polar orthorhombic (Pca21) ZrO2 with B on 12.5% of the cation sites and compensating vacancies on 3.12% of the O sites (stress-free, one quasi-random Zr28B4O62 cell) was studied in PBEsol (remark: not checked against measurements; the polar phase is strongly distorted), where its B_VRH equals 163 GPa and its arithmetic mean of the Voigt and Reuss shear moduli equals 72 GPa.